Calculated properties

compound & space group & case & theory & remark & result \\
\hline
H_fcc/Ru(0001) at θ_H = 1 & - & Hf atom (in C16H41HfN4, which has no bond to the surface; bonded to 4 N) of reacted Hf(NEt2)4 (turned into C16H41HfN4 (with H from the slab, with no bond to the surface)), adsorbed at a surface density of 0.63 × 10¹⁴ per cm² & r2SCAN ΔSCF on r2SCAN+rVV10 geometries & not checked against measurements; other products may be lower; less sure for a transition metal in a compound & initial-state part of the Hf 4f7/2 shift (relative to Hf bonded to 4 N in gaseous Hf(NEt2)4, after adding the adsorbate-free surface's work function) 2.65 eV \\
zinc-blende SiGe & F-43m & Au on Si's site, an ordered alloy, net spin 0 μB at charge -1 and 1 μB at charge -2 & DD-r2SCAN + one-dimensional multiphonon theory with HSE06 coupling & the spin is unsure; the same atoms are lower as another defect; such values missed their lab check badly, and real capture can be far faster & direct multiphonon capture cross-section at 300 K (electron capture at charge -1) 3.3e-17 cm² \\
cubic Y$_{2}$O$_{3}$ & - & C-vacancy pair ($\mathrm{C_{O}}$–$\mathrm{V_{O}}$), lowest-energy state along the hop path & DFT (PBEsol) & a rival form or path lies close; not checked against measurements & relaxation volume (charge -2, Fermi level at the valence band top) 10.6 Å³; relaxation volume (charge -2, Fermi level at the conduction band bottom) 2.4 Å³ \\
gaseous CoCp(py)⁻ & - & doublet, anion of: (cyclopentadienyl)(pyridine)cobalt & r2SCAN-D4//ωB97X-D3(BJ) & - & electronic energy of the quartet relative to the doublet 0.31 eV \\
cubic ordered Ga$_{0.25}$Al$_{0.75}$P & P$\bar{4}$3m & interstitial As ($\mathrm{As_{i}}$), alloy with ordered site occupancies & r2SCAN with HSE06 band edges & a lower state may be missing; such peaks were too low in GaN & emission peak if radiative (hole capture at charge -1) 1.28 eV \\
α-cristobalite SiO$_{2}$(101) with a single-silanol density of 4.9 nm⁻² & - & band of the Si-O stretch of O bonded to Hf and Si (mixed with the Hf-O stretch of O bonded to Hf and Si; one mode per cell) at the reacting site before the step O-HfCl3* + H2O2 → O-HfCl2(OOH)* + HCl (earlier: HfCl4 binds at O-H and loses Cl as HCl), supercell cross-section 1.6 nm² & HSE06-D3(BJ) & - & mean length of the stretching bonds 1.617 Å \\
polar orthorhombic (Pca21) ZrO2 with La on 6.25% of the cation sites and compensating vacancies on 1.56% of the O sites & - & (001) film at +1% biaxial strain, one quasi-random Zr30La2O63 cell, uniform polarization reversal with oxygen crossing the cation planes, through Pbcm & r2SCAN+rVV10 & this method missed its lab check; real films switch at far lower fields & intrinsic coercive field from the path's steepest slope (forward) 14.1 MV/cm; intrinsic coercive field from the path's steepest slope (backward) 13.7 MV/cm \\
dimer-reconstructed Ge(100)-(2×1) surface with each dimer atom capped by one Br & - & etch step (*Ge)2(*GeBr)GeBr + Cl(g) → (*Ge)2GeBrCl + *GeBr• (Cl• breaking the Ge-Ge dimer bond), 1.28 nm^2 surface supercell & r2SCAN+rVV10 & this method missed its lab check on barriers; a barrierless path may exist; its electronic state is in doubt; semilocal DFT tends to lower or remove radicals' barriers & activation barrier (from the start of the path) 0.04 eV; overall barrier (largest rise from any state to a later one) 0.04 eV \\
MgZnO2 (Pmc21) with Mo on 3.12% of the Zn sites (6.6×10²⁰ cm⁻³) & - & ordered alloy, periodic array of neutral dopants, at the undoped r2SCAN lattice, site symmetry 1, no spin-orbit coupling & LAK on r2SCAN geometries & not checked against measurements; another form is close in energy, and other methods may prefer it & magnetic moment per dopant 3 μB; magnetic moment on Mo 2.37 μB; magnetic moment on Mo's neighbors 0.25 μB \\
film of SiO$_{2}$ on (110) Si$_{0.75}$Ge$_{0.25}$ fully strained to Si & - & Si atom (bonded to 4 O at 1.59 to 1.63 Å; 3.4 Å from the defect's centre; 2.5 Å into the amorphous SiO2 from the interface) at interstitial H (charge -1; 0.1 Å into the Si0.75Ge0.25 from the interface) in a stack & HSE06 hybrid DFT & one small model of the interface & intrinsic-atomic-orbital (IAO) charge of Si (ground state) 1.81 e \\
Al(acac)(CH3)2 adsorbed on Al/Cu-terminated θ-CuAl2(101) & - & acac: acetylacetonate & rev-vdW-DF2 & this method missed its lab check & adsorption energy (negative if bound) -1.16 eV; formation energy (against Al(s), CH4(g), H2O(g) and H2(g)) 3.51 eV \\
the reaction Ir(CH2CHCHCH2)(Cp)* → Ir(cyclo[CCHCHCHCH])(CH2CHCHCH2)* + H* on Ir(111) precovered with 5.6 NH per nm² & - & 1.61 nm² cell & optB88-vdW//rev-vdW-DF2 & the same calculation in rev-vdW-DF2 missed its lab check on clean surfaces' barriers; the layer rearranges into a lower form than its reference; the layer has a lower arrangement that the search missed; counts from the reactant's rearranged layer; the top may be too high, as its layer is in a higher form than the reactant's; the search may have missed a lower arrangement of the layer & activation barrier from the adsorbed reactant 0.78 eV \\